When monoclinic ReEuSr₂O₆ in C2/m is calculated with DFT-r2SCAN, the magnetisation is 0.65 T and the spin polarisation at Fermi level is 100 %.

We ran DFT-r2SCAN on trigonal MoVTi in P3m1 and found that its magnetisation is 0.11 T and its spin polarisation at Fermi level is -10 %.

We ran r2SCAN+U on monoclinic VK₂RbF₆ in P2₁/c and found that its magnetisation is 0.13 T.

When monoclinic Li₂Yb₅O₁₃B₃ in P2₁/m is calculated with DFT-r2SCAN, the magnetisation is 0.087 T.

When monoclinic Ga₂PdSr₈ in C2/m is calculated with DFT-r2SCAN, the magnetisation is 0.014 T and the spin polarisation at Fermi level is -10 %.

We ran DFT-r2SCAN on tetragonal Rh₄Mn₃Sb in I4/mmm and found that its magnetisation is 1.40 T and its spin polarisation at Fermi level is 71 %.

When monoclinic Sc₂CeCs₃S₆ in C2/m is calculated with r2SCAN+rVV10, the magnetisation is 0.035 T.

We ran r2SCAN+U on MnZrO3 in P63cm and found that its magnetisation is 0.32 T.

When monoclinic EuSnP₂O₈ in C2/m is calculated with DFT-r2SCAN, the magnetisation is 0.51 T and the spin polarisation at Fermi level is 82 %.

We ran DFT-r2SCAN on rhombohedral Fe₁₇Ce₂C₃ in R3̄m and found that its magnetisation is 1.72 T and its spin polarisation at Fermi level is -4 %.

When cubic GaMoCo₂ in Fm3̄m is calculated with DFT-r2SCAN, the magnetisation is 0.69 T and the spin polarisation at Fermi level is 97 %.

When Li2Ni(CO3)2·4H2O in P21/c is calculated with r2SCAN+U+rVV10, the magnetisation is 0.13 T.

We ran DFT-r2SCAN on CeNpSbN2 in I4mm and found that its magnetisation is 0.32 T and its spin polarisation at Fermi level is 55 %.

We ran DFT-r2SCAN on UOS in P213 and found that its magnetisation is 0.42 T.

When hexagonal MnMg₁₄Y in P6̄m2 is calculated with DFT-r2SCAN, the magnetisation is 0.15 T and the spin polarisation at Fermi level is -4 %.

We ran DFT-r2SCAN on monoclinic CeBa₂Cs₃O₆ in C2/m and found that its magnetisation is 0.044 T and its spin polarisation at Fermi level is -100 %.

We ran DFT-r2SCAN on orthorhombic PtSc₃ in Cmcm and found that its magnetisation is 0.19 T and its spin polarisation at Fermi level is 19 %.

We ran DFT-r2SCAN on tetragonal SnGa₂Sc₅ in I4/mcm and found that its magnetisation is 0.056 T and its spin polarisation at Fermi level is 24 %.

We ran DFT-r2SCAN on rhombohedral Ni₉Hf₂Sc in R3̄m and found that its magnetisation is 0.053 T and its spin polarisation at Fermi level is -45 %.

We ran r2SCAN+rVV10 on triclinic C₁₃H₁₁Cl₂CuN₃OS in P1̄ and found that its magnetisation is 0.033 T.

We ran DFT-r2SCAN on TiFe4Sn in F-43m and found that its magnetisation is 1.14 T and its spin polarisation at Fermi level is 15 %.

We ran DFT-r2SCAN on Rh2AsO6 in Pnnm and found that its magnetisation is 0.12 T and its spin polarisation at Fermi level is -98 %.

When cubic GaCo₄Zr in F4̄3m is calculated with DFT-r2SCAN, the magnetisation is 0.94 T and the spin polarisation at Fermi level is -30 %.

We ran r2SCAN+U on monoclinic Li₄Ni₃MnP₄O₁₆ in Pm and found that its magnetisation is 0.12 T.